DFT results

| Formula | Space group | System | Theory | Result |
|---|---|---|---|---|
| ZnTe2 | Pa-3 | temperature: 600, bands: hse06, carriers: electrons, doping: 19 | strained cells' stresses (r2SCAN+rVV10) | longitudinal elastic modulus (AMSET input) 81 GPa |
| Lu3Se4 | R-3m | - | r2SCAN+rVV10 | computed energy band gap 0.0 eV |
| Ni2O3 | P21/m | - | r2SCAN+U | volume 10 A^3/atom |
| Cu3Au3Nb2Se8 | R3m | temperature: 300 | r2SCAN | LTC in the direction of easiest heat flow at room temperature from the phonon Boltzmann equation at the r2SCAN level 0.64 W m⁻¹ K⁻¹; Tr(κL)/3 of the isotopically pure material at room temperature (BTE, r2SCAN functional) 0.57 W m⁻¹ K⁻¹; four-phonon scattering fraction for heat-carrying modes at room temperature from the Boltzmann transport equation with r2SCAN 29.7 %; r2SCAN BTE mean free path Λ50 at 50% thermal conductivity accumulation at room temperature 20.0 nm; a-axis lattice thermal conductivity at room temperature (r2SCAN, phonon BTE) 0.54 W m⁻¹ K⁻¹; κph(300 K) parallel to b from the Peierls–Boltzmann equation at the r²SCAN level 0.54 W m⁻¹ K⁻¹ |
| Ca6FeN5 | Pnma | - | r2SCAN | compression modulus 83 GPa |
| NaCuO2 | C2/m | temperature: 300 | Boltzmann equation in PET-MAD, on a structure that the potential relaxed and DFT didn't | average phonon thermal conductivity at room temperature from Boltzmann transport with an ML potential 16.83 W m⁻¹ K⁻¹; κph at room temperature along the most thermally conductive direction, from the BTE using a machine learning potential (MLP) 35.06 W m⁻¹ K⁻¹; κL along the lowest-κ direction at room temperature (MLIP, BTE) 5.72 W m⁻¹ K⁻¹; ratio of largest to smallest principal lattice thermal conductivity at room temperature from the phonon Boltzmann equation with a machine-learnt potential 6.13; average lattice thermal conductivity without isotope scattering at room temperature from the Boltzmann transport equation with a machine-learned interatomic potential 16.96 W m⁻¹ K⁻¹; average phonon linewidth-to-frequency ratio at room temperature from the Boltzmann transport equation with a machine-learned interatomic potential 2.10 % |
| BaSrZnMoO6 | F-43m | - | PBEsol | formation energy -2.4 eV/atom |
| LiYMg8 | P3m1 | - | r2SCAN | volume 24 A^3/atom |